Calculated properties

monoclinic AlBPSb [Pm] | SCAN | reflectance at 589 nm 33.87 % | index of refraction n for 589 nm light 3.768 | imaginary refractive index (589 nm) 0.240 | index of refraction n for 193 nm light 1.426 | imaginary refractive index (193 nm) 2.846
Rh2Co3 [I4/mmm] | GGA-PBEsol | magnetic moment per atom 1.01 μB per atom
tetragonal Sr3Pb5O8 [I4mm] | HSE (remark: doubtful: it includes the strain energy of another functional's geometry) | E_form -1.61 eV atom⁻¹
LaVNO [P4/mmm] | WC | DOS near E_F (about ±0.4 eV) 0.517 states/eV per atom | largest on-site spin moment 2.576 μ_B
rhombohedral SbN9 [R-3] | rev-vdW-DF2 | volume per atom 14.2 Å³/atom
monoclinic Sr2ScRuO6 [C2/m] | AM05 | calculated bandgap energy 0.00 eV
tetragonal Pb4SnSTe4 [I4/mmm], -1.6% uniaxial strain along [001] | DFT-LDA | strain-induced change in total energy 3.733 meV atom⁻¹ | uniaxial stress σ (positive in tension) -2.501 GPa
monoclinic CoIrPt4Al8 [C2/m] | r2SCAN+rVV10 | DOS near E_F (about ±0.4 eV) 0.173 states/eV per atom